First-principles data

Calculations on CsNpBS4 (space group P21/m) with r²SCAN yield a S 3p orbital occupancy per atom of 4.5 and a centre of gravity of the occupied S 3p states with respect to the top of the valence band of -2.40 eV.

With r2SCAN+rVV10, we obtain for C11H8BrHgI2N3O (space group C2/m) a Hg 5d orbital occupancy per atom of 9.9, a centre of gravity of the occupied Hg 5d states with respect to the top of the valence band of -6.45 eV, a C 2p orbital occupancy per atom of 2.6, a centre of gravity of the occupied C 2p states with respect to the top of the valence band of -5.17 eV, an O 2p orbital occupancy per atom of 4.6 and a centre of gravity of the occupied O 2p states with respect to the top of the valence band of -3.09 eV.

With r2SCAN+rVV10, we obtain for Cs3In2P3 (space group P21/m) a Cs 5p orbital occupancy per atom of 5.9, a centre of gravity of the occupied Cs 5p states with respect to the top of the valence band of -9.18 eV, an In 5s orbital occupancy per atom of 1.0, a centre of gravity of the occupied In 5s states with respect to the top of the valence band of -5.70 eV, an In 5p orbital occupancy per atom of 1.8 and a P 3p orbital occupancy per atom of 4.2.

Calculations on Ti2C (space group Pbcn) with r²SCAN yield a Ti 3d orbital occupancy per atom of 2.8, a Ti 3d-band center vs. EF (occupied states) of -1.88 eV, a C 2p orbital occupancy per atom of 3.4 and a C 2p-band center vs. EF (occupied states) of -3.40 eV.

With r2SCAN+rVV10, we obtain for Rb2K2HgP2 (space group R-3m) a P 3p orbital occupancy per atom of 4.6 and a centre of gravity of the occupied P 3p states with respect to the top of the valence band of -0.93 eV.

With r²SCAN, we obtain for Sr2SnGe (space group Amm2) a Sn 5s orbital occupancy per atom of 1.6, a Sn 5s-band center vs. EF (occupied states) of -7.49 eV, a Sn 5p orbital occupancy per atom of 3.5, a Sn 5p-band center vs. EF (occupied states) of -2.25 eV, a Ge 4s orbital occupancy per atom of 1.6 and a Ge 4s-band center vs. EF (occupied states) of -8.39 eV.

With r²SCAN, we obtain for Ca2NiZn3Ga4 (space group P-4m2) a Ga 4p orbital occupancy per atom of 3.0 and a Ga 4p-band center vs. EF (occupied states) of -2.76 eV.

Calculations on V5S4 (space group I4/m) with r²SCAN yield a V 3d orbital occupancy per atom of 4.0, a V 3d-band center vs. EF (occupied states) of -2.27 eV, a S 3p orbital occupancy per atom of 4.6 and a S 3p-band center vs. EF (occupied states) of -5.43 eV.

With r²SCAN, we obtain for ZnCr5S8 (space group I-4m2) a Zn 3d orbital occupancy per atom of 10, a centre of gravity of the occupied Zn 3d states with respect to the top of the valence band of -7.30 eV, a Cr 3d orbital occupancy per atom of 4.7, a centre of gravity of the occupied Cr 3d states with respect to the top of the valence band of -2.61 eV, a S 3p orbital occupancy per atom of 4.8 and a centre of gravity of the occupied S 3p states with respect to the top of the valence band of -3.67 eV.

With r2SCAN+U, we obtain for KNiAsO4 (space group R-3) an As 4p orbital occupancy per atom of 1.2, a centre of gravity of the occupied As 4p states with respect to the top of the valence band of -4.79 eV, an O 2p orbital occupancy per atom of 5.1 and a centre of gravity of the occupied O 2p states with respect to the top of the valence band of -2.57 eV.

Calculations on BaSn6Bi2 (space group C2/m) with r2SCAN+rVV10 yield a Bi 6s orbital occupancy per atom of 1.8, a Bi 6s-band center vs. EF (occupied states) of -10.87 eV, a Bi 6p orbital occupancy per atom of 3.3 and a Bi 6p-band center vs. EF (occupied states) of -2.49 eV.

With r2SCAN+rVV10, we obtain for TlGeS2 (space group Pnma) a Tl 6s orbital occupancy per atom of 1.9, a centre of gravity of the occupied Tl 6s states with respect to the top of the valence band of -4.03 eV, a Tl 6p orbital occupancy per atom of 0.9, a Ge 4s orbital occupancy per atom of 1.4, a centre of gravity of the occupied Ge 4s states with respect to the top of the valence band of -8.42 eV and a Ge 4p orbital occupancy per atom of 2.1.